Calculated properties

Crystal & Case & Functional & Interatomic F-N distance in the activated complex (bond cleaved by the reaction) [Å] & Lower bound on the imaginary frequency of the transition state [1/cm] \\
\hline
Cu(100) at zero adsorbate coverage & etch step NF3(g) → F (on 2 Cu) + NF2 (on 3 Cu) (NF3 breaking its N-F bond), 1.01 nm² supercell & r2SCAN+rVV10 & 1.57 & 449 \\
adsorbate-free CoSi$_{2}$ (111) facet ending in a Si–Co–Si sandwich & etch step NF3(g) → F (on 1 Si) + NF2 (near the surface, with no covalent bond to it) (NF3 breaking its N-F bond), 1.10 nm² supercell & r2SCAN+rVV10 & 1.59 & 424 \\